First-principles data

the BaNiO2 (1 0 0) surface (Cmcm, no. 63) (thickness t = 5.6 Å) was studied in PBEsol+U (remark: doubtful: it includes the strain energy of another functional's geometry), where its surface energy σ equals 1.2 J m⁻².
Within DFT (r2SCAN), the (10-10) facet of Rb<sub>2</sub>NaRhBr<sub>6</sub> (P-3m1) (12.7 Å film) is found to have a surface energy σ of 0.1 J m⁻².
Cu substituting for Ni in 2H-BaNiO3 (P63/mmc) (1 in 6) was studied in DFT (r2SCAN), where its net spin magnetic moment per cell equals 1 Bohr magnetons and its maximum spin magnetic moment on a single atom equals 0.447 Bohr magnetons.
ScInS2 (R-3m) was studied in TASK, where its effective mass of electrons equals 0.86 mₑ.
Within PET-OMat-S (machine-learned potential), Ta6VFe (I4/mmm) is found to have a bulk modulus of 194 GPa.
Within hybrid DFT (HSE06), Lu<sub>4</sub>Te<sub>3</sub>SO<sub>3</sub> (C2) is found to have a 193 nm refractive index of 2.287 and a k (193 nm) of 1.775.
Within hybrid DFT (HSE06), the (010) surface of TlNi3O6 (C2/m) (4.2 Å film) is found to have a WF of 6.6 eV.
CdGa<sub>5</sub>Al<sub>5</sub>O<sub>16</sub> (Cm) was studied in hybrid DFT (HSE06) (remark: doubtful: it includes the strain energy of another functional's geometry), where its formation energy per atom equals -2.4 eV per atom.
Within AM05, the (100) facet of ScZrS (P4/nmm) (9.0 Å film) is found to have a computed band-gap energy of 0.0 eV.
Mo2Co3RhCu2 (C222) was studied in r²SCAN-L, where its density of states N(E) averaged over approximately E<sub>F</sub> ± 0.4 eV equals 0.741 states/eV per atom.
The (110) surface of MgTaIr2 (P4/mmm) (4.2 Å film) was studied in DFT (PBEsol), where its surface energy σ equals 2.2 J m⁻².
Within N12-SX, a (100)-oriented slab of RbMgAgTe<sub>2</sub> (about 9 Å thick) is found to have a VBM depth below vacuum of 4.4 eV.
Within DFT (PBEsol), the (110) facet of CrMoAs<sub>2</sub> (Pmc2<sub>1</sub>) (11.6 Å film) is found to have a magnetization M of 0.2 μB per atom.
Within rVV10, HfPt<sub>2</sub>S<sub>2</sub>Se<sub>4</sub> (P3m1) (remark: doubtful: the average over energy may be far from the value at the Fermi level itself, and can even change the other way) is found to have a density of states N(E) averaged over approximately E<sub>F</sub> ± 0.4 eV of 0.141 states/eV per atom.
The (010) surface of MnSbS2Cl (Pnma) (3.8 Å film) was studied in hybrid DFT (HSE06) (remark: not the ground state), where its surface energy σ equals 0.2 J m⁻².
Within PET-OMat-S (machine-learned potential), the neutral Ru vacancy (V<sub>Ru</sub>) (14-fold site) in Hf<sub>4</sub>Ru<sub>5</sub>Zn (P4/mmm) (40-atom cell, from the pure elements) is found to have a ΔE<sub>f</sub> of 2.5 eV.
Within OFR2, the neutral P vacancy (V<sub>P</sub>) in Sc<sub>7</sub>P<sub>3</sub> (P6<sub>3</sub>mc) (40-atom cell) is found to have a density of states N(E) averaged over approximately E<sub>F</sub> ± 0.4 eV of 1.000 states/eV per atom.
Within BEEF-vdW, Ag<sub>4</sub>ZnIn<sub>2</sub> (C2/m) is found to have a formation energy per atom of 0.0 eV per atom.
The (11-20) surface of ZrTa2WC4 (R3m) (6.3 Å film) was studied in DFT (PBEsol), where its WF equals 4.0 eV.
Within DFT (r2SCAN), NiZn<sub>5</sub> (Amm2) is found to have a lattice constant a of 4.202 Å, a lattice constant b of 8.056 Å, a length of lattice vector c of 4.623 Å, a ρ of 8.184 g/cc, a nearest-neighbor distance averaged over all atoms of 2.593 Å and an average distance from Ni to its 12 nearest neighbors of 2.628 Å.
Ti<sub>3</sub>Ta<sub>2</sub>NbRu<sub>6</sub> (P-3m1) was studied in rev-vdW-DF2, where its density of states N(E) averaged over approximately E<sub>F</sub> ± 0.4 eV equals 1.118 states/eV per atom.
Sb-site As (As<sub>Sb</sub>) (site 1 of 2) in Sc<sub>8</sub>SnSb<sub>5</sub> (I-4) (1 in 10) was studied in DFT (PBEsol), where its density of states N(E) averaged over approximately E<sub>F</sub> ± 0.4 eV equals 0.904 states/eV per atom.
Bi substituting for Sn (site 2 of 4) in Sn4GeSi7 (P1) (1 in 12) was studied in DFT (r2SCAN), where its density of states N(E) averaged over approximately E<sub>F</sub> ± 0.4 eV equals 0.142 states/eV per atom.
The (100) facet of SrAg<sub>4</sub>Ge<sub>2</sub> (Cmmm) (11.0 Å film) was studied in DFT (r2SCAN), where its WF equals 3.9 eV.